B3 SrTe; GGA-PBEsol; enthalpy of formation -1.40 eV/atom